| Crystal | Symmetry | Method | Static dielectric constant ε0 | measured |
|---|---|---|---|---|
| lithium niobate-type magnesium titanate | - | r2SCAN | 22 | MgTiO3 (R-3): static permittivity 17.3 (ceramic, microwave, near 10 GHz; sintered at 1350 C from mechanically activated powder) |
| MoO3·H2O | P21/c | r²SCAN+rVV10 | 18 | - |